compound	space group	case	theory	result
zinc-blende InP	F-43m	+1.5% biaxial strain in the (001) plane, other dimensions held	GFN1-xTB (tight binding)	strain energy 5.268 meV per atom; average in-plane stress (tensile positive) 2.037 GPa
TiPtAl2	P3m1	-	PET-MAD-S 1.6 (machine-learned potential)	wavenumber of the lowest-lying optical phonon at the Brillouin zone centre (negative if imaginary) 85.49 1/cm
GaBAs2	P-4m2	-	HSE06@PBE	calculated band-gap energy 0.94 eV
alpha-NiS	P63/mmc	-1.6% uniaxial strain along [1-100]	PBEsol	dimensionless electron–phonon coupling λel-ph 0.764; 300 K electron mean free path 3.088 nm